bcc Ni / DFT-LDA (remark: doubtful: it includes the strain energy of another functional's geometry) / E − E$_{fcc}$: 106.8 meV/atom
Ag [Cmcm] / DFT (PBEsol) (remark: doubtful: it includes the strain energy of another functional's geometry) / E − E$_{fcc}$: 120.1 meV/atom